First-principles data

the study of a defect (r2SCAN, along one configuration coordinate) run on GaGeO3 [P-31m], In-on-Ge substitution finished: full width at half-maximum (FWHM) of the defect-related PL band at 300 K = 0.65 eV, defect Huang-Rhys factor S = 14.4
the study of a defect (r2SCAN, along one configuration coordinate) run on ZnCu2SiSe2S2 [C2], Co-on-Cu substitution finished: full width at half-maximum (FWHM) of the defect-related PL band at 300 K = 0.26 eV, defect Huang-Rhys factor S = 6.8
the study of a defect (r2SCAN, along one configuration coordinate) run on ZnCu2SiTe2S2 [C2], Ni-on-Si substitution finished: full width at half-maximum (FWHM) of the defect-related PL band at 300 K = 0.17 eV
the study of a defect (r2SCAN, along one configuration coordinate) run on zinc-blende AlP [F-43m], Mn on Al's site finished: full width at half-maximum (FWHM) of the defect-related PL band at 300 K = 0.28 eV, defect Huang-Rhys factor S = 4.6
the study of a defect (r2SCAN, along one configuration coordinate) run on GaCdON [Pca21], Ag-on-Cd substitution finished: full width at half-maximum (FWHM) of the defect-related PL band at 300 K = 0.43 eV, defect Huang-Rhys factor S = 10.0
the study of a defect (r2SCAN, along one configuration coordinate) run on stannite InZn2CuS4, Zn on the In site finished: full width at half-maximum (FWHM) of the defect-related PL band at 300 K = 0.18 eV
the study of a defect (r2SCAN+rVV10, along one configuration coordinate) run on beta-indium(II) selenide [P63/mmc], Mg-on-In substitution finished: full width at half-maximum (FWHM) of the defect-related PL band at 300 K = 0.33 eV, defect Huang-Rhys factor S = 15.5
the study of a defect (r2SCAN, along one configuration coordinate) run on Mo2Bi28O47 [P1], Sn-on-Bi substitution finished: full width at half-maximum (FWHM) of the defect-related PL band at 300 K = 0.60 eV, defect Huang-Rhys factor S = 43.4
the study of a defect (r2SCAN, along one configuration coordinate) run on Li4TaNb3O12 [R3], Hf on Ta's site finished: full width at half-maximum (FWHM) of the defect-related PL band at 300 K = 0.71 eV, defect Huang-Rhys factor S = 23.4
the study of a defect (r2SCAN, along one configuration coordinate) run on magnesium orthovanadate (Mg3V2O8) [Cmce], P-on-O substitution finished: full width at half-maximum (FWHM) of the defect-related PL band at 300 K = 0.63 eV, defect Huang-Rhys factor S = 17.2
the study of a defect (r2SCAN, along one configuration coordinate) run on Sc2S3 [Fddd], Mg on Sc's site finished: full width at half-maximum (FWHM) of the defect-related PL band at 300 K = 0.42 eV, defect Huang-Rhys factor S = 17.5
the study of a defect (r2SCAN+rVV10, along one configuration coordinate) run on ordered MgTe0.5Se0.5 [R3m], Bi-on-Se substitution finished: full width at half-maximum (FWHM) of the defect-related PL band at 300 K = 0.36 eV, defect Huang-Rhys factor S = 15.6
the study of a defect (r2SCAN, along one configuration coordinate) run on n = 3 Ruddlesden–Popper Ti3Sr4O10, Mg-on-Ti substitution finished: full width at half-maximum (FWHM) of the defect-related PL band at 300 K = 0.65 eV, defect Huang-Rhys factor S = 19.2
the study of a defect (r2SCAN+rVV10, along one configuration coordinate) run on CoBiC3O3 [I41/amd], Ni-on-Co substitution finished: full width at half-maximum (FWHM) of the defect-related PL band at 300 K = 0.37 eV, defect Huang-Rhys factor S = 5.1
the study of a defect (r2SCAN, along one configuration coordinate) run on Sc2Sr2O5 [C2/m], vanadium-on-Sc substitution finished: full width at half-maximum (FWHM) of the defect-related PL band at 300 K = 0.71 eV, defect Huang-Rhys factor S = 13.3
the study of a defect (r2SCAN, along one configuration coordinate) run on orthorhombic lead(II) zirconate, vanadium-on-Zr substitution finished: full width at half-maximum (FWHM) of the defect-related PL band at 300 K = 0.68 eV, defect Huang-Rhys factor S = 14.4
the study of a defect (r2SCAN, along one configuration coordinate) run on rock-salt magnesium monosulfide, Cu-on-Mg substitution finished: full width at half-maximum (FWHM) of the defect-related PL band at 300 K = 0.46 eV, defect Huang-Rhys factor S = 21.9
the study of a defect (r2SCAN, along one configuration coordinate) run on Ba3Y2O6 [I4/mmm], Fe on Y's site finished: full width at half-maximum (FWHM) of the defect-related PL band at 300 K = 0.76 eV, defect Huang-Rhys factor S = 20.0
the study of a defect (r2SCAN, along one configuration coordinate) run on tellurium pentoxide (Te2O5) [P21], N-on-O substitution finished: full width at half-maximum (FWHM) of the defect-related PL band at 300 K = 0.62 eV, defect Huang-Rhys factor S = 13.8
the study of a defect (r2SCAN, along one configuration coordinate) run on MgCdSi2As4 [I-4], Ni on Si's site finished: full width at half-maximum (FWHM) of the defect-related PL band at 300 K = 0.22 eV, defect Huang-Rhys factor S = 7.6
the study of a defect (r2SCAN, along one configuration coordinate) run on GaZn2PN4 [I-4], Cu-on-Zn substitution finished: full width at half-maximum (FWHM) of the defect-related PL band at 300 K = 0.43 eV, defect Huang-Rhys factor S = 5.4
the study of a defect (r2SCAN, along one configuration coordinate) run on tetragonal yttrium oxide fluoride [P4/nmm], Ba-on-Y substitution finished: full width at half-maximum (FWHM) of the defect-related PL band at 300 K = 0.78 eV, defect Huang-Rhys factor S = 30.6
the study of a defect (r2SCAN, along one configuration coordinate) run on ordered In0.25Al0.75As [P-43m], Fe-on-Al substitution finished: full width at half-maximum (FWHM) of the defect-related PL band at 300 K = 0.21 eV, defect Huang-Rhys factor S = 5.0
the study of a defect (r2SCAN, along one configuration coordinate) run on Mo3Zn2O8 [P63mc], Al-on-Mo substitution finished: full width at half-maximum (FWHM) of the defect-related PL band at 300 K = 0.53 eV, defect Huang-Rhys factor S = 9.5